Simulation summary

Calculations on I_Se in MoWS₃Se [P3̄m1, #164] (1-in-6 replacement) with SCAN+rVV10 (remark: doubtful: the moment doesn't fit the electron count, so bands are partly filled on this k-mesh) yield a net spin moment of the cell of 0.629 μB and a largest spin moment on one atom of 0.148 μB.